Cs2SnF6 (Fm-3m, No. 225) (on the lattice of Cs2GeF6) was studied in PBEsol (remark: without LO-TO splitting), where its highest-frequency Γ mode without LO–TO splitting equals 541 cm^-1.
Within SevenNet-l3i5 (machine-learned potential), Sc2MoS (R-3m, No. 166) (remark: without LO-TO splitting) is found to have a highest-frequency Γ mode without LO–TO splitting of 273 cm^-1.
CrFe5Al2 (I4/mmm, No. 139) was studied in PBEsol (remark: without LO-TO splitting), where its highest-frequency Γ mode without LO–TO splitting equals 400 cm^-1.
Within MACE-MPA-0 (machine-learned potential), TaCo2 (Fd-3m, No. 227) (remark: without LO-TO splitting) is found to have a highest-frequency Γ mode without LO–TO splitting of 339 cm^-1.